Simulation summary

amorphous ternary oxide containing indium and gallium in a mole ratio of 1 to 5, O atom (bonded to 1 In and 2 Ga; 2.21 Å from the defect) (the lower in coupling of 2 such) at an O vacancy (charge +2; the missing O was bonded to 3 Ga; nearest metals Ga at 1.8 Å, Ga at 1.9 Å, Ga at 3.3 Å, Ga at 3.5 Å and Ga at 3.6 Å) by HSE06 on r²SCAN geometries (remark: such values missed their lab check; a learned potential made the glass; includes a lasting rearrangement of the glass; the sign means little, as η is near 1) -> ¹⁷O quadrupolar coupling constant C_Q -3.24 MHz
amorphous mixed oxide of indium, gallium and zinc in the atomic proportions 3:2:1, O atom (bonded to 3 In and 1 Zn at 2.07 to 2.29 Å), quenched structure 6, no defects by r²SCAN with semicore states (remark: such values missed their lab check; a learned potential made the glass) -> ¹⁷O quadrupolar coupling constant C_Q 1.97 MHz
amorphous In-Ga oxide (In:Ga = 2:1), O atom (bonded to 3 In and 1 Ga; 2.74 Å from the defect) at an O vacancy holding one H (charge +1; as H on metal; the missing O was bonded to 4 In; nearest metals In at 2.0 Å, In at 2.2 Å, In at 2.3 Å, In at 2.6 Å and In at 3.6 Å) by LAK on r²SCAN geometries (remark: such values missed their lab check; a learned potential made the glass) -> ¹⁷O quadrupolar coupling constant C_Q 2.60 MHz
amorphous mixed oxide of indium, gallium and zinc in the atomic proportions 2:1:3, O atom (bonded to 1 In, 1 Ga and 1 Zn at 1.81 to 2.09 Å), quenched structure 6, no defects by LAK on r²SCAN geometries (remark: such values missed their lab check; a learned potential made the glass) -> ¹⁷O quadrupolar coupling constant C_Q 3.82 MHz
amorphous ternary oxide containing gallium and zinc in a mole ratio of 1 to 1, O atom (bonded to 1 Ga and 2 Zn; 3.06 Å from the defect) at interstitial H (charge -1; as H on metal; nearest metals Zn at 1.6 Å, Zn at 1.8 Å, Ga at 2.8 Å, Zn at 2.9 Å and Zn at 2.9 Å) by HSE06 on r²SCAN geometries (remark: such values missed their lab check; a learned potential made the glass; usually not the lowest form at this charge) -> ¹⁷O quadrupolar coupling constant C_Q 4.75 MHz